Within r²SCAN+rVV10, Cs2NiMnS4 (Fddd, orthorhombic) is found to have a number of 3p electrons per sulfur atom in filled states of 4.8 and an occupied S 3p band center relative to the Fermi level of -2.90 eV. FrRb2HgF6 (P2_1/c, monoclinic) was studied in r2SCAN, where its number of 4p electrons per rubidium atom in filled states equals 6.0, its centroid of the occupied Rb 4p PDOS (E_VBM = 0) equals -8.23 eV, its number of 5d electrons per mercury atom in filled states equals 9.5, its centroid of the occupied Hg 5d PDOS (E_VBM = 0) equals -5.10 eV, its number of 2p electrons per fluorine atom in filled states equals 5.7 and its centroid of the occupied F 2p PDOS (E_VBM = 0) equals -2.10 eV. AgIn2SbTe2 (I-4m2, tetragonal) was studied in r²SCAN+rVV10, where its number of 4d electrons per silver atom in filled states equals 9.9, its centroid of the occupied Ag 4d PDOS (E_VBM = 0) equals -3.93 eV, its number of 5s electrons per indium atom in filled states equals 1.1, its centroid of the occupied In 5s PDOS (E_VBM = 0) equals -6.14 eV, its number of 5p electrons per indium atom in filled states equals 1.8 and its number of 5s electrons per antimony atom in filled states equals 1.5. Rb2W3O9(TeO3) (P31c, trigonal) was studied in r2SCAN, where its number of 4p electrons per rubidium atom in filled states equals 6.0, its centroid of the occupied Rb 4p PDOS (E_VBM = 0) equals -8.67 eV, its number of 5d electrons per tungsten atom in filled states equals 3.1, its centroid of the occupied W 5d PDOS (E_VBM = 0) equals -4.21 eV, its number of 5s electrons per tellurium atom in filled states equals 1.3 and its centroid of the occupied Te 5s PDOS (E_VBM = 0) equals -7.27 eV. Within r2SCAN, Pd4Cu3Ga (I4/mmm, tetragonal) is found to have a number of 4p electrons per gallium atom in filled states of 2.2 and an occupied Ga 4p band center relative to the Fermi level of -4.28 eV. Within r2SCAN, Ac6UO12 (R-3, rhombohedral) is found to have a number of 6d electrons per actinium atom in filled states of 1.1, a centroid of the occupied Ac 6d PDOS (E_VBM = 0) of -1.74 eV, a number of 5f electrons per actinium atom in filled states of 0.4, a centroid of the occupied Ac 5f PDOS (E_VBM = 0) of -1.13 eV, a number of 6d electrons per uranium atom in filled states of 1.7 and a centroid of the occupied U 6d PDOS (E_VBM = 0) of -3.05 eV. Within r2SCAN, palladium sulfate (C2/c, monoclinic) is found to have a number of 4d electrons per palladium atom in filled states of 8.6, a centroid of the occupied Pd 4d PDOS (E_VBM = 0) of -1.43 eV, a number of 3p electrons per sulfur atom in filled states of 1.2, a centroid of the occupied S 3p PDOS (E_VBM = 0) of -7.76 eV, a number of 2p electrons per oxygen atom in filled states of 4.8 and a centroid of the occupied O 2p PDOS (E_VBM = 0) of -4.64 eV. SrAuAl4 (Cmcm, orthorhombic) was studied in r2SCAN, where its number of 5d electrons per gold atom in filled states equals 9.5, its occupied Au 5d band center relative to the Fermi level equals -6.33 eV, its number of 3p electrons per aluminum atom in filled states equals 2.3 and its occupied Al 3p band center relative to the Fermi level equals -3.24 eV. PdAu3In3Sn3 (P3m1) was studied in r2SCAN, where its number of 5p electrons per indium atom in filled states equals 1.9, its occupied In 5p band center relative to the Fermi level equals -3.81 eV, its number of 5s electrons per tin atom in filled states equals 1.6, its occupied Sn 5s band center relative to the Fermi level equals -7.12 eV, its number of 5p electrons per tin atom in filled states equals 2.6 and its occupied Sn 5p band center relative to the Fermi level equals -3.34 eV. Within r2SCAN, HfZnGa6 (P4/mmm, tetragonal) is found to have a number of 5d electrons per hafnium atom in filled states of 3.3, an occupied Hf 5d band center relative to the Fermi level of -2.47 eV, a number of 3d electrons per zinc atom in filled states of 10, an occupied Zn 3d band center relative to the Fermi level of -7.76 eV, a number of 4s electrons per gallium atom in filled states of 1.1 and an occupied Ga 4s band center relative to the Fermi level of -6.04 eV. Ga12Al6Sn (R-3m, rhombohedral) was studied in r2SCAN, where its number of 5s electrons per tin atom in filled states equals 1.3, its occupied Sn 5s band center relative to the Fermi level equals -6.96 eV, its number of 5p electrons per tin atom in filled states equals 2.4 and its occupied Sn 5p band center relative to the Fermi level equals -2.91 eV. LuRuB4 (Pbam) was studied in r2SCAN, where its number of 2p electrons per boron atom in filled states equals 2.5 and its occupied B 2p band center relative to the Fermi level equals -5.06 eV. HoFeGe2 (P2_1/m, monoclinic) was studied in r2SCAN, where its number of 4p electrons per germanium atom in filled states equals 2.9 and its occupied Ge 4p band center relative to the Fermi level equals -3.50 eV. K2Rh3S4 (Fmmm) was studied in r2SCAN, where its number of 3p electrons per potassium atom in filled states equals 6.0, its centroid of the occupied K 3p PDOS (E_VBM = 0) equals -14.43 eV, its number of 4d electrons per rhodium atom in filled states equals 8.0, its centroid of the occupied Rh 4d PDOS (E_VBM = 0) equals -2.62 eV, its number of 3p electrons per sulfur atom in filled states equals 4.6 and its centroid of the occupied S 3p PDOS (E_VBM = 0) equals -3.89 eV. Within r²SCAN+U, TiV15O24 (P1, triclinic) is found to have a number of 3d electrons per titanium atom in filled states of 1.9, a centroid of the occupied Ti 3d PDOS (E_VBM = 0) of -5.85 eV, a number of 3d electrons per vanadium atom in filled states of 3.1, a centroid of the occupied V 3d PDOS (E_VBM = 0) of -2.97 eV, a number of 2p electrons per oxygen atom in filled states of 5.0 and a centroid of the occupied O 2p PDOS (E_VBM = 0) of -5.25 eV. Within r2SCAN, YNi5Sn2 (Immm, orthorhombic) is found to have a number of 5p electrons per tin atom in filled states of 3.0 and an occupied Sn 5p band center relative to the Fermi level of -3.49 eV. Within r2SCAN, tellurium dioxide (C2, monoclinic) is found to have a number of 5s electrons per tellurium atom in filled states of 1.4, a centroid of the occupied Te 5s PDOS (E_VBM = 0) of -8.12 eV, a number of 5p electrons per tellurium atom in filled states of 1.9, a centroid of the occupied Te 5p PDOS (E_VBM = 0) of -4.27 eV, a number of 2p electrons per oxygen atom in filled states of 5.0 and a centroid of the occupied O 2p PDOS (E_VBM = 0) of -2.66 eV. Within r2SCAN, Ni5RuGa6 (Cmmm, orthorhombic) is found to have a number of 4p electrons per gallium atom in filled states of 2.3 and an occupied Ga 4p band center relative to the Fermi level of -4.78 eV. Ba2Sn3Bi2 (C2/m, monoclinic) was studied in r²SCAN+rVV10, where its number of 6s electrons per bismuth atom in filled states equals 1.8, its occupied Bi 6s band center relative to the Fermi level equals -10.88 eV, its number of 6p electrons per bismuth atom in filled states equals 3.7 and its occupied Bi 6p band center relative to the Fermi level equals -2.43 eV. Within r²SCAN+rVV10, Sr8P5Se (I-4, tetragonal) is found to have a number of 3p electrons per phosphorus atom in filled states of 4.9, an occupied P 3p band center relative to the Fermi level of -0.82 eV, a number of 4p electrons per selenium atom in filled states of 5.4 and an occupied Se 4p band center relative to the Fermi level of -2.51 eV. CsPbPuCl6 (C2, monoclinic) was studied in r²SCAN+U, where its number of 5p electrons per cesium atom in filled states equals 6.0, its centroid of the occupied Cs 5p PDOS (E_VBM = 0) equals -7.43 eV, its number of 6s electrons per lead atom in filled states equals 2.0, its centroid of the occupied Pb 6s PDOS (E_VBM = 0) equals -6.65 eV, its number of 6p electrons per lead atom in filled states equals 1.2 and its number of 6d electrons per plutonium atom in filled states equals 1.7. Within r2SCAN, Y4Mg3Cd (P4/mmm) is found to have a number of 4d electrons per yttrium atom in filled states of 2.4, an occupied Y 4d band center relative to the Fermi level of -1.17 eV, a number of 4d electrons per cadmium atom in filled states of 9.9 and an occupied Cd 4d band center relative to the Fermi level of -8.85 eV. Within r²SCAN+rVV10, C10H6Cl2O2 (P2_12_12_1, orthorhombic) is found to have a number of 3p electrons per chlorine atom in filled states of 5.0 and a centroid of the occupied Cl 3p PDOS (E_VBM = 0) of -3.88 eV. NaFe3(CO3)4 (R32, rhombohedral) was studied in r²SCAN+U, where its number of 3d electrons per iron atom in filled states equals 6.0, its occupied Fe 3d band center relative to the Fermi level equals -4.94 eV, its number of 2p electrons per carbon atom in filled states equals 1.4, its occupied C 2p band center relative to the Fermi level equals -7.88 eV, its number of 2p electrons per oxygen atom in filled states equals 4.9 and its occupied O 2p band center relative to the Fermi level equals -5.07 eV.